Calculated properties

Q: What does PBEsol on HSE06 geometries give for Ga on Si's site next to In on Si's site in diamond cubic Si (Fd-3m) (charge -1, spin 1/2, about C3v symmetry, nucleus: Si with 4 Si at 2.34 to 2.36 Å, 6.19 Å from the atom with the most spin, mean of 3 alike) (remark: the isotropic part lacks core polarization)?
A: The isotropic hyperfine interaction with the ²⁹Si nucleus is -12.1 MHz and the anisotropic ²⁹Si hyperfine constant b (A∥ = a + 2b) is -3.16 MHz.